Computed values

1. near-interface Ga dangling bond (3 × N back bonds) with NH₂ added, SiO₂ on polar GaN faces, d = 0.7 Å into GaN, interface 1: Ga-polar GaN(0001)/SiO₂: HSE06 (remark: one site in one model; the site was built around H, so may be tight; a lower structure may be missing; the passivant also bonds to other atoms; its depth differs with its charge; not checked against measurements) E_b (positive if bound) relative to an isolated NH₂ radical at fixed charge 0 4.05 eV, binding energy relative to the gas-phase NH₂ radical (positive when bound), Fermi energy at the VBM of GaN 2.47 eV, binding energy of NH₂ relative to the free radical (positive = bound), Fermi energy at the GaN gap centre 2.65 eV, binding energy of NH₂ (positive for bound) referenced to the free NH₂ radical, E_F at the conduction-band minimum of GaN 4.05 eV
2. fluorinated (111) surface of bixbyite Y₂O₃ with 3.1 bridging F atoms per nm², following adsorption of 4.1 HF per nm², A = 1.94 nm² per surface cell: r²SCAN+rVV10 (remark: a rebuilt layer, which a real surface needn't reach) Q_Bader (mean) of added F bound to 3 Y -0.85 e, r(F-Y), average bond length for added F atoms bonded to 3 Y 2.362 Å
3. As dangling bond with three Ga back bonds close to the interface of HfO₂ on (110) GaAs, 1.2 Å into the GaAs from interface 2, the lower (110) face of GaAs against HfO2, total charge 0, reaction: As• + H2O → As-OH + H: HISS (remark: one path at one site in one model; the released atom ends up bonded, not free; an end point may not be fully relaxed; the end is hardly a minimum; not checked against measurements) relative energy of the final state (zero: separated neutral dangling bond and H₂O gas molecule) 1.78 eV
4. 4H-CSi (P6₃mc), O-P pair (O_C–P_Si), 4H polytype, charge +2, Cs symmetry, local vibrational mode: the only one, mostly of atoms other than the defect's P and O, in a phonon gap: r2SCAN squared amplitude of the normalised mass-weighted eigenvector on a C atom 1.79 Å from the defect P, larger of 2 such values 0.28, modal KE fraction (nearby C, higher value of 2) 0.14, fraction of the mode's kinetic energy on a nearby C atom (smaller contribution of 2 such atoms) 0.10, fraction of the mode's kinetic energy on a C atom 1.79 Å from the defect's P atom (smaller fraction of 2 such atoms) 0.09
5. Ge(100)(2×1)-H (one H atop each dimer atom) with 0.8 F per nm² substituted for H, A = 1.28 nm² per surface cell: r²SCAN+rVV10 no. of broken back bonds (whole cell) 0
6. H₃PO₄-assisted hydrolysis of the Si-O bond of SiF₃-OH in aqueous solution, 3 additional explicit waters, etchant concentration 1 mol/L, associative mechanism, alternative to the lowest-energy path located: ωB97M-V/SMD//B3LYP-D4 (remark: this method missed its lab check; a structure keeps a stray imaginary mode) effective activation Gibbs energy at 25 °C (maximum rise above the lowest preceding minimum, reactants included) 41.5 kJ mol⁻¹
7. amorphous In-Ga oxide (In:Ga = 2:1), O atom (bonded to 3 In and 1 Ga; 2.57 Å from the defect) at interstitial H (charge +1; as a hydroxyl; nearest metals In at 2.4 Å, In at 2.4 Å, In at 3.0 Å, Ga at 3.1 Å and Ga at 3.1 Å): HSE06 on r²SCAN geometries (remark: such values missed their lab check; a learned potential made the glass) ¹⁷O C_Q 1.46 MHz
8. Ga-Zn-O in the amorphous phase (Ga:Zn at. ratio 1:1), O atom (neighbours Ga at 1.83 Å (which has 4 O), Ga at 1.88 Å (4 O), Ga at 2.11 Å (5 O)), quenched sample no. 7, free of defects, convolved with a 1 eV broadening function, energies calibrated on the observed peak of ZnO: r²SCAN with a full core hole (remark: not checked against measurements; a learned potential made the glass) O K-edge XAS peak cross-section (1st of 2 peaks) 1.26 Mb, oxygen K-edge photoabsorption cross section at peak 2 of 2 0.60 Mb
9. In-Ga-O in the amorphous phase (In:Ga at. ratio 1:2), O atom (bonded to 3 Ga; 2.35 Å from the defect) at an O vacancy (charge 0; the missing O was bonded to 2 Ga; nearest metals Ga at 1.6 Å, Ga at 1.7 Å, Ga at 2.6 Å, In at 3.3 Å and In at 3.5 Å): LAK on r²SCAN geometries (remark: such values missed their lab check; a learned potential made the glass) ¹⁷O C_Q 3.97 MHz
10. clean Pt(111) surface, Cl atom (in Cl3Si; bonded to Si; one of 2 alike) of reacted SiHCl3 (split into Cl3Si (on Pt) and H (on Pt)), coverage 0.94 × 10¹⁴ cm⁻²: r²SCAN ΔSCF on r²SCAN+rVV10 geometries (remark: its lab check passed, but had no case like this; other products may be lower) Cl 2p3/2 core-level binding energy relative to E_F (calibrated against one experimental peak) 198.80 eV
11. diamond cubic Si, Au-Bi pair (Au_Si–Bi_Si), charge +1, spin 3/2, about C3v symmetry, nucleus: Au with 3 Si at 2.41 Å and 1 Bi at 2.75 Å, part of the defect and with the most spin: DD-PBE0 on HSE06 geometries (remark: transition-metal guests' couplings missed their lab check; the ground state is unsure; the orbital term is left out, and may be large) ¹⁹⁷Au Fermi contact term a_iso 16.9 MHz, gold-197 anisotropic hf parameter b (A∥ = a + 2b) -4.22 MHz
12. Sn-alloyed polar Pca2₁ ZrO₂ with Sn on 6.25% of cation sites, (111) layer biaxially strained by +2%, one Zr₃₀Sn₂O₆₄ quasirandom cell, no configurational averaging: PBEsol (remark: not checked against measurements) unit-cell dimension a 5.322 Å, b-axis length 5.084 Å, lattice constant c 5.101 Å
13. cubic SrTiO₃ (Pm-3m) doped with Sb on 6.25% of the Ti sites (1.0×10²¹ cm⁻³), neutral dopants arranged periodically, fixed undoped r2SCAN cell, without spin-orbit interaction: TASK on r²SCAN geometries (remark: not checked against measurements; forms that distort the whole host were lower) electron–dopant coupling strength (RMS matrix element × cell volume, Δk = 0.80 Å⁻¹, 0.09 eV from the CB edge) 43 eV Å³
14. the transition state of the gas-phase insertion SiF4 + GeH2 → GeH2FSiF3, singlet path: ωB97X-D3(BJ) distance between the Si and F atoms of the bond being broken 1.76 Å, Mayer bond order (MBO) of the Si–F bond being broken 0.73, length of the forming Si–Ge bond 2.43 Å, Mayer bond order between the bond-forming Si and Ge atoms 0.74, length of the forming Ge–F bond 2.08 Å, Mayer bond order between the bond-forming Ge and F atoms 0.33
15. diffusion of the pair of substitutional S and a vacancy on Si sites along the (131) twin boundary in C54 TiSi2, conventional cell with a the shortest and c the longest edge: PBEsol (remark: not checked against measurements) activation energy for migration along [101̄] 2.14 eV, in-plane hopping barrier perpendicular to [101̄] 2.14 eV, lowest-direction migration energy relative to bulk 1.15 eV, migration barrier in the easiest direction minus the bulk's, plus the segregation energy -0.24 eV
16. antipolar orthorhombic Hf₀.₅Zr₀.₅O₂ (space group Pbca) with an anion-site N fraction of 3.12% and a compensating O-site vacancy fraction of 1.56%, coherent with the (111) plane of the polar phase at 0% biaxial strain, in its own most stable orientation, one SQS supercell (Hf₁₆Zr₁₆O₆₁N₂): HSE06 on r²SCAN+rVV10 geometries (remark: not checked against measurements) total energy relative to the ferroelectric orthorhombic (Pca2_1) film -6.5 meV per formula unit